Simulation summary

We ran r²SCAN+SOC on Hf substituting for Zr in ZrMoAl6 (P4/mmm) (1 in 4) and found that its density of states within about 0.4 eV of the Fermi level is 0.330 states/eV per atom.

When Y2Pt6P (C2/m) is calculated with r2SCAN, the density of states within about 0.4 eV of the Fermi level is 0.353 states/eV per atom.

When Li3BaNb4O12 (Im-3) is calculated with r2SCAN, the density of states within about 0.4 eV of the Fermi level is 0.141 states/eV per atom.

We ran r²SCAN+D3(BJ)+SOC on hexagonal tungsten carbide (P-6m2) and found that its density of states within about 0.4 eV of the Fermi level is 0.142 states/eV per atom.

When TiWN2 (P3m1) is calculated with r2SCAN, the density of states within about 0.4 eV of the Fermi level is 0.566 states/eV per atom.

When Bi on the Ni site (BiNi) in HfNi2Si2 (I4/mmm) (x_Bi = 5.56%) is calculated with r2SCAN, the density of states within about 0.4 eV of the Fermi level is 0.444 states/eV per atom.

When a neutral Al-on-Fe antisite defect (AlFe) (site 2 of 4) in Ti3Fe8Al (P3m1) (calculated in a cell of 36 atoms) is calculated with HSE06 (remark: doubtful), the density of states within about 0.4 eV of the Fermi level is 0.356 states/eV per atom, the spin polarisation near the Fermi level is -12.11 %, the net spin moment of the cell is 45 μB and the largest spin moment on one atom is 2.797 μB.

When Sn on the Ga site (SnGa) in GaAl5 (P-6m2) (1 in every 4 substituted) is calculated with r2SCAN, the density of states within about 0.4 eV of the Fermi level is 0.375 states/eV per atom.

When Ti2WMoTe8 (P-6m2) is calculated with HSE06, the density of states within about 0.4 eV of the Fermi level is 0.149 states/eV per atom.

When Ru5Ni3 (P3m1) is calculated with PBEsol+SOC, the density of states within about 0.4 eV of the Fermi level is 1.218 states/eV per atom.

When CaY2Al9 (R-3m) is calculated with HSE06, the density of states within about 0.4 eV of the Fermi level is 0.373 states/eV per atom.

When Ta on the Nb site (TaNb) in Nb3Mo4 (R-3) (x_Ta = 16.7%) is calculated with HSE06, the density of states within about 0.4 eV of the Fermi level is 0.517 states/eV per atom.

When BaPd5 (P6/mmm) is calculated with optB88-vdW, the density of states within about 0.4 eV of the Fermi level is 0.882 states/eV per atom.

When a neutral Pd-site vacancy (VPd) (next to 7 Ag, 1 Mg and 4 Pd) in MgPd6Ag5 (C2/m) (calculated in a cell of 36 atoms) is calculated with r²SCAN+D3(BJ), the density of states within about 0.4 eV of the Fermi level is 0.388 states/eV per atom.

When MnIr3Al2 (P4/mmm) is calculated with LDA, the density of states within about 0.4 eV of the Fermi level is 0.412 states/eV per atom and the largest spin moment on one atom is 3.504 μB.

We ran r2SCAN on vanadium on the Nb site in Nb2CSi (P63/mmc) (1 in every 16 substituted) and found that its density of states within about 0.4 eV of the Fermi level is 0.375 states/eV per atom.

We ran r²SCAN+rVV10 on Mn on the Mo site (MnMo) (site 1 of 2) in Mo2Ir3Co3 (P-6m2) (1 in every 6 substituted) and found that its density of states within about 0.4 eV of the Fermi level is 0.789 states/eV per atom, its spin polarisation near the Fermi level is -9.67 %, its net spin moment of the cell is 13.43 μB and its largest spin moment on one atom is 3.241 μB.

When Co on the Cu site (CoCu) (site 1 of 2) in Y-124 (Y124) (x_Co = 25%) is calculated with r²SCAN+rVV10, the density of states within about 0.4 eV of the Fermi level is 0.255 states/eV per atom and the spin polarisation near the Fermi level is -22.26 %.

We ran LAK on L12 Fe3Ga and found that its density of states within about 0.4 eV of the Fermi level is 0.504 states/eV per atom, its spin polarisation near the Fermi level is -39.31 % and its largest spin moment on one atom is 2.683 μB. As measured, Fe3Ga (Fm-3m) has an ordered moment of 1.5 μB (for Fe, 298 K, site A).

When P on the N site (PN) in Ca2CoNiN2 (P42/mnm) (1 in every 8 substituted) is calculated with BEEF-vdW, the density of states within about 0.4 eV of the Fermi level is 0.523 states/eV per atom, the spin polarisation near the Fermi level is 1.47 %, the net spin moment of the cell is 3.367 μB and the largest spin moment on one atom is 1.228 μB.

When Pt7Ag5 (P2/m) is calculated with HSE03, the density of states within about 0.4 eV of the Fermi level is 0.634 states/eV per atom.

When a neutral Ir vacancy in NbRuIr2 (P4/mmm) (32-atom cell) is calculated with LDA, the density of states within about 0.4 eV of the Fermi level is 0.771 states/eV per atom.

When Ni4AgPdSn8 (C2/m) is calculated with r2SCAN, the density of states within about 0.4 eV of the Fermi level is 0.337 states/eV per atom and the energy of mixing from Ni2AgSn4 and Ni2PdSn4 in the R-3m structure is -0.063 meV/atom.

When a neutral Ru-site vacancy (VRu) in LaRu2GeN (Cmcm) (calculated in a cell of 30 atoms) is calculated with optB88-vdW, the density of states within about 0.4 eV of the Fermi level is 0.560 states/eV per atom.